Calculated properties

With r2SCAN, we obtain for Ba2CdO6U (Fm-3m, No. 225) a bulk elastic modulus of 115 GPa.
Calculations on Cu2Pd8Zr (C2/m, No. 12) with r2SCAN yield a zirconium electric field gradient (Vzz) of -0.77 ×10²¹ V/m², an asymmetry parameter η of the Zr EFG tensor of 0.27, a modulus of the zirconium nuclear quadrupole coupling e²Qq/h of 3.28 MHz, a highest NQR transition frequency for Zr of 0.971 MHz, a copper electric field gradient (Vzz) of 0.70 ×10²¹ V/m² and an asymmetry parameter η of the Cu EFG tensor of 0.54.
With r²SCAN+U, we obtain for CaF10Fe2 (Pc, No. 7) a mean atoms-in-molecules (AIM) charge on Ca of 1.73 e, a mean atoms-in-molecules (AIM) charge on Fe of 2.25 e and a mean atoms-in-molecules (AIM) charge on F of -0.62 e.
With r²SCAN+rVV10, we obtain for Na2AgCeBr8 (P-1) a centroid of the occupied Br 4p PDOS (E_VBM = 0) of -1.82 eV.
Calculations on Cu5La5O13 (P4/m, No. 83) with r2SCAN yield a log-log slope of magnetic moment versus volume of 0.13 and an incompressibility K of 159 GPa.
With HSE06, we obtain for Tl2ScF5 (C2/c) a calculated band-gap energy of 5.0 eV.
Calculations on BaFe4InO7 (P21) with r²SCAN+U yield an elastic constant C11 of 174 GPa, an elastic constant C12 of 105 GPa, an elastic constant C13 of 79.4 GPa, an elastic constant C22 of 173 GPa, an elastic constant C23 of 111 GPa and an elastic constant C33 of 166 GPa.
Calculations on Ga2NbPt9 (P4/mmm, No. 123) with r2SCAN yield a real permittivity ε′ at 633 nm of 14 and an imaginary part of the dielectric constant at a wavelength of 633 nm of 37.
With r²SCAN+U, we obtain for KTi8O16 (P-1) a plasma energy ħω_p of 0.22 eV, a vF,rms of 0.54 ×10⁵ m/s, a figure of merit ρ0λ of 626 ×10⁻¹⁶ Ω m², a minimum unscreened plasma frequency of 0.13 eV, a maximum plasma energy ħω_p of 0.26 eV and a figure of merit ρλ along the optimal transport axis of 403 ×10⁻¹⁶ Ω m².
Calculations on Al2Cl8Ti (C2/c, No. 15) with r²SCAN+U+rVV10 yield a slope of Eg versus pressure of -61.2 meV/GPa, a calculated derivative of the band gap with respect to ln V of 0.71 eV, a calculated direct-gap volume deformation potential aV of 0.49 eV, a log-log slope of magnetic moment versus volume of 0.00 and an incompressibility K of 11.6 GPa.
With r2SCAN, we obtain for SmZn12 (I4/mmm, No. 139) a spectral reflectance R(λ) at 450 nm of 71 %, a spectral reflectance R(λ) at 550 nm of 66 %, a spectral reflectance R(λ) at 633 nm of 60 % and a spectral reflectance R(λ) at 650 nm of 60 %.
Calculations on Fe2ScTa (P4/mmm, No. 123) with r²SCAN+SOC yield a magnetocrystalline anisotropy K of 2.05 MJ/m³ and a MAE of 0.37 meV per magnetic atom.
With r2SCAN, we obtain for FeH6Th (R-3m, No. 166) a dNN(Fe–H) of 1.55 Å and a dNN(Th–H) of 2.42 Å.
With HSE06, we obtain for C10H10CdCl2N2S2 (C2/c, No. 15) a calculated minimum direct band gap of 3.37 eV and a calculated Eg^SOC of 3.30 eV.
With r2SCAN, we obtain for Au6Ca5Zn (Immm, No. 71) an average QTAIM atomic volume of Ca of 13.6 Å^3, an average QTAIM atomic volume of Au of 30.6 Å^3 and an average QTAIM atomic volume of Zn of 14.5 Å^3.
With r2SCAN, we obtain for Ag3CuSn4Sr2 (P-4m2, No. 115) a spectral reflectance R(λ) at 450 nm of 44 %, a spectral reflectance R(λ) at 550 nm of 37 %, a spectral reflectance R(λ) at 633 nm of 54 % and a spectral reflectance R(λ) at 650 nm of 58 %.